1. HgZnSeTe [#160], Cu substitutional on Zn, substituted fraction x = 1/7: hybrid DFT (HSE06) (remark: doubtful) total spin moment ms of the cell 2.999 Bohr magnetons
2. BAl3N4 [#215], Co substitutional on B, substituted fraction x = 1/4: BLYP (remark: doubtful) total spin moment ms of the cell 4 Bohr magnetons
3. lithium hydroxide, neutral vacant H site in a sheet, 24-atom host supercell: DFT-PBE total spin moment ms of the cell 1 Bohr magnetons, highest spin magnetic moment among all atomic sites 0.720 Bohr magnetons
4. SiGeC2 [#115], B substitutional on C (next to 4 Si), substituted fraction x = 1/16: DFT (LDA) (remark: doubtful) total spin moment ms of the cell 0.000 Bohr magnetons, highest spin magnetic moment among all atomic sites 0.000 Bohr magnetons
5. 3C-silicon carbide, Al substitutional on Si, substituted fraction x = 1/16: PBE+D3(BJ) (remark: doubtful) total spin moment ms of the cell 0.199 Bohr magnetons, highest spin magnetic moment among all atomic sites 0.016 Bohr magnetons
6. lithium aluminum disulfide [#156], Sn substitutional on Al, substituted fraction x = 1/9: DFT-PBEsol (remark: doubtful) total spin moment ms of the cell 0.500 Bohr magnetons, highest spin magnetic moment among all atomic sites 0.089 Bohr magnetons
7. Ga3Al5N8 [#156], Pb substitutional on Ga (site 2 of 3), x_Pb = 16.7%: PBE+D3 (remark: doubtful: the moment doesn't fit the electron count, so bands are partly filled on this k-mesh) total spin moment ms of the cell 0.779 Bohr magnetons, highest spin magnetic moment among all atomic sites 0.299 Bohr magnetons
8. BiSbTe3, neutral vacant Bi site in a sheet, 20-atom host supercell: DFT (LDA) (remark: doubtful: the moment doesn't fit the electron count, so bands are partly filled on this k-mesh) total spin moment ms of the cell 0.753 Bohr magnetons, highest spin magnetic moment among all atomic sites 0.117 Bohr magnetons
9. B3 magnesium telluride, neutral vacant Mg site, 32-atom host supercell: DFT-PBE (remark: doubtful) total spin moment ms of the cell 0.244 Bohr magnetons, highest spin magnetic moment among all atomic sites 0.024 Bohr magnetons
10. Ge3Si3N8 [#44], Al substitutional on Si (6-fold site), substituted fraction x = 1/6: DFT (LDA) total spin moment ms of the cell 0.903 Bohr magnetons, highest spin magnetic moment among all atomic sites 0.097 Bohr magnetons
11. Cd5HgTe6 [#156], neutral vacant Cd site (site 5 of 5), 36-atom host supercell: WC (remark: doubtful: the moment doesn't fit the electron count, so bands are partly filled on this k-mesh) total spin moment ms of the cell 0.759 Bohr magnetons, highest spin magnetic moment among all atomic sites 0.070 Bohr magnetons
12. Hf3TiS8 [#10], neutral Ti self-interstitial, 24-atom host supercell: PBE+D3(BJ) (remark: doubtful) total spin moment ms of the cell 0.115 Bohr magnetons, highest spin magnetic moment among all atomic sites 0.046 Bohr magnetons